We ran r2SCAN+rVV10 on trigonal CsRb2At3 (P-3m1) and found that its hull distance is 16 meV atom⁻¹, its density is 4.73 g/cm3 and its formation energy with SOC is -1.421 eV atom⁻¹.
We ran r²SCAN on orthorhombic BaCu2As4 (Fddd) and found that its volume is 22 Å^3/atom.
We ran r²SCAN on monoclinic K2Hg3IrO6 (C2/m) and found that its Ir spin moment magnitude (with SOC) is 0.43 μB.
When tetragonal Cr2MnFeAl2 (P4mm) is calculated with r²SCAN, the average Bader volume per Cr atom is 14.1 Å3, the average Bader volume per Mn atom is 15.3 Å3, the average Bader volume per Fe atom is 15.9 Å3 and the average Bader volume per Al atom is 11.2 Å3.
We ran r²SCAN on monoclinic Pd8Ge2Se (C2/m) and found that its shear modulus is 31.7 GPa, its E is 88.7 GPa, its Poisson ratio is 0.40, its density is 10.5 g/cm3, its bulk modulus is 143 GPa and its A^U is 1.5.
When cubic MnCoCuGa (F-43m) is calculated with r²SCAN, the magnetic moment per atom is 1.3 μ_B/atom.
When triclinic SrLa2P2N6 (P-1) is calculated with r²SCAN, the electron effective mass m_e* at 18° to [111] is 0.39 m_0, the electron effective mass m_e* at 14° to [11−1] is 0.75 m_0 and the conduction-band effective mass at 21° to the b direction is 1.3 m_0.
When monoclinic Y(OH)2Br (P2_1/m) is calculated with r2SCAN+rVV10, the average Bader volume per Y atom is 12.8 Å3, the average Bader volume per O atom is 13.5 Å3, the average Bader volume per H atom is 2.2 Å3 and the average Bader volume per Br atom is 30.8 Å3.